| formula | space group | case | theory | result |
|---|---|---|---|---|
| orthorhombic Au3PSe4(120) surface | Pmn21 | - | DFT (r2SCAN) | surface energy 0.1 J/m2 |
| tetragonal NaCuO | I4/mmm | - | derived from DFT (r²SCAN) | E_g (r2SCAN starting point of G0W0) 1.67 eV |
| cubic Li3RhAl4(110) surface | Im-3m | - | DFT (r2SCAN) | WF 3.8 eV |
| tetragonal MgAs2 | I4122 | - | DFT (r2SCAN) | formation energy per atom -0.4 eV atom⁻¹ |
| Ag4HfTe4 | Pbam | - | hybrid DFT (HSE06) | calculated E_g (direct) 0.54 eV |
| Ruddlesden-Popper Sr2TiO4 | I4/mmm | - | DFT (r2SCAN) | net spin moment 0.0 μB per atom |
| MgB2C2 | Cmce | - | DFT (r2SCAN) | volume 10 A^3/atom |
| tetragonal K3PtH5 | P4/mbm | - | DFT (r2SCAN) | mass loss as H2 in the first decomposition step 0.32 % |
| LaTi2Pd2 | C2/m | (40-1) surface | DFT (r2SCAN) | surface energy 1.2 J/m2 |
| cubic CsAlO2(111) surface | Fd-3m | - | DFT (r2SCAN) | ionization potential 3.0 eV |
| monoclinic BiInS2 | P21/m | - | r²SCAN+rVV10 | net spin moment 0.0 μB per atom |
| chalcopyrite CdSnSb2(114) surface | - | - | DFT (r2SCAN) | surface energy 0.5 J/m2 |